r²SCAN gives Ta2Si (space group I4/mcm) (+2.4% biaxial strain in the (110) plane, other dimensions held) (remark: without LO-TO splitting) a highest phonon wavenumber at q = 0 (without LO–TO splitting) of 405 cm⁻¹.
r²SCAN predicts that monoclinic CdPb2SnTe4 (space group P2/m) (remark: without LO-TO splitting) has a highest phonon wavenumber at q = 0 (without LO–TO splitting) of 112 cm⁻¹.
PET-MAD-S 1.6 (machine-learned potential) predicts that VWRh6 (space group P4/mmm) (remark: without LO-TO splitting) has a highest phonon wavenumber at q = 0 (without LO–TO splitting) of 241 cm⁻¹.
PET-MAD-S 1.6+D3(BJ) (machine-learned potential) predicts that monoclinic LiYCl4 (space group C2/m) (remark: without LO-TO splitting) has a highest phonon wavenumber at q = 0 (without LO–TO splitting) of 311 cm⁻¹.
GGA-PBEsol gives trigonal NbWGeC3 (space group P3m1) (remark: without LO-TO splitting) a highest phonon wavenumber at q = 0 (without LO–TO splitting) of 670 cm⁻¹.
GGA-PBEsol predicts that Ag2Cu2TiSe4 (space group I-42m) (remark: without LO-TO splitting) has a highest phonon wavenumber at q = 0 (without LO–TO splitting) of 326 cm⁻¹.
HSE gives cubic Li3Al (space group Fm-3m) (remark: without LO-TO splitting) a highest phonon wavenumber at q = 0 (without LO–TO splitting) of 387 cm⁻¹.
r²SCAN gives Cd2HgSSe2 (space group P3m1) (remark: without LO-TO splitting) a highest phonon wavenumber at q = 0 (without LO–TO splitting) of 254 cm⁻¹.
HSE gives orthorhombic Si4C3Ge (space group Pmm2) (biaxially strained by +2% in the (001) plane, cell otherwise fixed) (remark: without LO-TO splitting) a highest phonon wavenumber at q = 0 (without LO–TO splitting) of 764 cm⁻¹.
GGA-PBEsol predicts that Ca3PCl3 (space group Pm-3m) (remark: without LO-TO splitting) has a highest phonon wavenumber at q = 0 (without LO–TO splitting) of 277 cm⁻¹.
GGA-PBEsol gives hexagonal hafnium lead carbide (space group P6_3/mmc) (remark: without LO-TO splitting) a highest phonon wavenumber at q = 0 (without LO–TO splitting) of 601 cm⁻¹.
r²SCAN gives ZrGa2 (space group Cmcm) (remark: without LO-TO splitting) a highest phonon wavenumber at q = 0 (without LO–TO splitting) of 251 cm⁻¹.
GGA-PBEsol predicts that tetragonal indium bismuthide (space group P4/nmm) ((001)-plane biaxial strain: +2.4%) (remark: without LO-TO splitting) has a highest phonon wavenumber at q = 0 (without LO–TO splitting) of 108 cm⁻¹.
r²SCAN gives trigonal SrCoO6I (space group P312) (remark: without LO-TO splitting) a highest phonon wavenumber at q = 0 (without LO–TO splitting) of 708 cm⁻¹.
PET-OMat-S (machine-learned potential) gives orthorhombic Ti4Ru3Ag (space group Pmmm) (remark: without LO-TO splitting) a highest phonon wavenumber at q = 0 (without LO–TO splitting) of 299 cm⁻¹.
HSE gives cubic tungsten (space group Pm-3n) ([110] axis strained by +1%, remaining dimensions unchanged) (remark: without LO-TO splitting) a highest phonon wavenumber at q = 0 (without LO–TO splitting) of 246 cm⁻¹.